First-principles data

crystal	symmetry	theory	result	experimental value
Ti5VCrBi	Amm2	r2SCAN	maximum magnetic moment on an individual atom 2.94 μB; saturation magnetic polarisation Js 0.06 T; modulus of the electron spin polarization P(EF) 1 %; FM stabilisation energy against the most favourable competing order 19 meV per magnetic atom	-
NiFeCrS4	Imma	r2SCAN	formation energy -0.75 eV/atom	-
Cr2Nb3WO12	I41md	a test of r2SCAN+U's magnetic order (no splitting calculated)	average altermagnetic spin splitting (HSE06) 0.000 eV	-
Mo4Co3Si5	Amm2	r2SCAN, quasi-harmonic to first order	average linear CTE at 300 K (r2SCAN) 7.9 10⁻⁶/K; mean αL (r²SCAN, 300–1000 K) 8.7 10⁻⁶/K; mode-averaged Grüneisen parameter at 300 K calculated with the r²SCAN functional 2.05; r2SCAN thermal pressure coefficient at 300 K 6.11 MPa/K	-
Na9Li4Fe3Zr3Ti5O27	P1	r2SCAN	modulus of rigidity 58 GPa; E-modulus 143 GPa	-
NaSbO3	I41	r2SCAN	total magnetic moment per atom 0.00 Bohr magnetons per atom	-
Cd2TeSe	Pmc21	HSE06	computed lowest direct bandgap 1.44 eV	-
GeS2	P1	HSE06	computed band gap Eg 3.96 eV	GeS2 (phase not stated): band gap = 3.4 eV
TiCr2Al	Fm-3m	r2SCAN	ρ_calc 5.06 g/cm3; decomposition energy ΔEd (compound minus competing phases) 106 meV per atom; cohesive energy 3.93 eV/atom; DOS at the Fermi level 1.13 per eV per atom	-
Cs3MgCo2FeO8	P-4	HSE06	total magnetic moment per atom 0.00 Bohr magnetons per atom	-
Mg3B6C8	C2/c	the RPA on formation and cohesion (on r2SCAN's orbitals)	RPA energy of formation ΔEf -0.19 eV/atom; RPA cohesive energy 5.75 eV/atom	-
MnGaVO4(AsO4)	P1	HSE06	computed band gap Eg 3.48 eV	-
CaTi2Te5	P4/mmm	r2SCAN	formation energy -0.77 eV/atom	-
PtAlNbO6	Pbcn	r2SCAN	ρ_calc 7.37 g/cm3; decomposition energy ΔEd (compound minus competing phases) 43 meV per atom; cohesive energy 5.86 eV/atom	-
Zr2Cr3Ni	Cmcm	r2SCAN	modulus of rigidity 59 GPa; E-modulus 149 GPa	-
Mn2Ir	Cmcm	r2SCAN	bulk modulus K 157 GPa	-